* tetragonal WO3 (P-42_1m): DD-PBE0 theoretical widest gap near the Fermi level 2.792 eV, theoretical gap between filled and empty levels 2.792 eV [lab value: WO3 (monoclinic): band gap = 2.6 eV (approximate value)]
* NbAu4 (I4/m), (110) surface, 4.5 Å film: DFT-PBEsol work function 5.0 eV
* orthorhombic BaAu2AlSn (Cmme): DFT-r2SCAN density of states within about 0.4 eV of the Fermi level 0.438 states/eV per atom
* triclinic HfTaSe2Te2 (P-1), Te_Se^× (next to 2 Hf and 1 Ta), periodic cell with 24 atoms: rVV10 (remark: doubtful: it relaxed to a cell whose proportions differ from the given one's by over 8%) density of states within about 0.4 eV of the Fermi level 0.502 states/eV per atom